First-principles data

Q: What does r2SCAN give for silicon substituting for aluminum at the Σ9 (221)[1-10] symmetric tilt grain boundary in CsCl-type RuAl (replacing Al at the most open boundary site, coverage of one solute atom per 0.80 nm²) (remark: not checked against measurements)?
A: The segregation energy from a substitutional site in bulk RuAl (negative if bound) is 0.58 eV.

Task: estimate the r2SCAN result for Cl substituting for Al at the coincidence interface of RuAl(110) with Ti-terminated TiN(111) (substituting for Al 1.5 Å from the interface plane, one solute atom per 1.64 nm², matched at 13:21 surface cells, rotated by 11.3°, TiN strained by 1.7% and -1.2%) (remark: not checked against measurements; an idealized interface, with no sites tried inside the TiN).
Answer: segregation energy from a substitutional site in bulk RuAl (negative if bound) -1.50 eV